rev-vdW-DF2 gives the reaction SiICH3* → CH3* + SiI* on Si-terminated hexagonal MoSi2(10-11) a stretched C-Si bond length in the TS geometry (bond breaking) of 2.21 Å, a magnitude of the imaginary frequency at the transition state in the rigid-slab approximation of 236 1/cm, a total net Bader charge of the adsorbed species in the TS geometry of -0.31 e and a ZPE difference between transition state and initial state of -0.04 eV.